Formula, Symmetry, Method, Result
Ru2RhPt, Pmma, DFT-r2SCAN, volume-normalised absorption cross-section of a small spherical particle in water over 400–700 nm 6.5 μm²/μm³; volume-normalised absorption cross-section of a small spherical particle in water over 700–1350 nm 1.4 μm²/μm³
monoclinic Ce(SeO3)2, P21/c, DFT-r2SCAN, Pugh's ratio B/G 1.65; longitudinal acoustic velocity 4.02 km s⁻¹; transverse wave speed c_T 2.33 km s⁻¹; average acoustic velocity 2.58 km s⁻¹; Debye characteristic temperature 313 K; minimum lattice thermal conductivity κ_min 0.80 W/m·K